formula  symmetry  functional  result
Nb1 O9 Sr3 Ta2  P-3m1, No. 164  r2SCAN meta-GGA  density of states N(E) averaged over approximately E_F ± 0.4 eV 0.228 states/eV per atom; mixing enthalpy with respect to Pm-3m SrTaO3 and Pm-3m SrNbO3 -9.133 meV per atom
C1 Ge1 Si3 Sn1  P1, No. 1  GGA-PBEsol  formation enthalpy 0.22 eV atom⁻¹